We ran B3LYP-D4/C-PCM on the 2nd TS of Ga-O scission in Ga₂O₃ wet etching (etchant H₃PO₄, water solvent, cluster model Ga(OH)F(H₂O)-OGa(OH)₂(H₂O)) (3 further explicit waters, etchant at 1 mol/L, a path on which the metal first binds the new group; at this point: Ga-O breaks) and found that its Ga-O bond distance (bond to the leaving group) is 3.097 angstrom and its magnitude of the imaginary vibrational frequency is 60 1/cm.